Calculated properties

Within r2SCAN meta-GGA, the 197Au Mössbauer parameters of Pd<sub>6</sub>AuSn (space group P4/mmm) is found to have a ΔE<sub>Q</sub>(Au) of 0.25 mm/s, a V<sub>zz</sub>(Au) of 2.40 ×10²¹ V/m² and an asymmetry parameter η of the Au EFG tensor of 0.00.